Computed values

PBEsol ΔSCF on r2SCAN+rVV10 geometries run on pristine Cu(111), As atom (bonded to 3 C, and to Cu of the surface) of intact adsorbed AsMe3, 1.14 nm⁻² coverage (remark: not checked against measurements) finished: core-level As 3d5/2 binding-energy shift (relative to As bonded to 3 C in gaseous AsMe3, after adding the adsorbate-free surface's work function) = -0.41 eV
HSE06 ΔSCF on r2SCAN+rVV10 geometries run on bare In0.5Ga0.5As(110), surface As atom (bonded to In, and to 2 O of the adsorbate; 0.5 Å above the adsorbate-free surface's top heavy atom) beside reacted O3 (split into O2 (on As and Ga) and O (on As and Ga)), coverage 0.69 per nm² (remark: its lab check passed, but had no case like this; the alloy is an ordered stand-in; other products may be lower) finished: As 3d5/2 relative binding energy (substrate line set to zero) = 2.01 eV